Li2FeVO4 (No. 6)
functional: DFT-r2SCAN
computed VBM–CBM gap: 0.43 eV

TiCrGe (No. 189)
functional: DFT-r2SCAN
maximum magnetic moment on an individual atom: 2.46 μ_B
μ_0M_s: 0.45 T
unsigned degree of spin polarisation at EF: 6 %
energy advantage of parallel spin alignment over the best alternative arrangement: 91 meV per magnetic atom

YRhP (No. 189)
functional: DFT-r2SCAN
net magnetization: 0.00 μB per atom

K2HgPdF6 (No. 225)
functional: DFT-r2SCAN
density ρ: 4.88 g cm⁻³
E_compound − E_competing phases: 52 meV/atom
cohesion energy: 3.26 eV/atom

BaCa3Cu (No. 63)
functional: DFT-PBE
net magnetization: 0.00 μB per atom

SiBPO6 (No. 19), gap: G0W0
functional: the Bethe-Salpeter equation (on r²SCAN's bands)
BSE binding energy of the lowest singlet exciton: 1.168 eV
energy of the first bright exciton relative to the lowest singlet exciton: 681 meV
offset above S1 of the lowest singlet exciton that is not optically dark: 56 meV
singlet–triplet energy gap ΔEST: 215.7 meV

chromium ditelluride (No. 227)
functional: DFT-PBE
enthalpy of formation: -0.16 eV/atom

YTa2B2C (No. 139)
functional: DFT-r2SCAN
enthalpy of formation: -0.25 eV/atom